DFT results

r2SCAN+rVV10 run on monoclinic Nb3Se8Br4 (C2/m, No. 12) finished: ρ_calc = 4.91 g/cc, signed distance to the hull of all other phases (positive above) = 35 meV atom⁻¹, cohesion energy = 3.98 eV/atom
an optimally tuned hybrid with spin-orbit coupling run on trigonal CdCl2 (P-3m1, No. 164) finished: theoretical band gap = 6.57 eV; vs experiment: CdCl2 (phase not stated): band gap 6.7 eV (35 K, approximate, onset of interband transition above exciton peak, reflectance)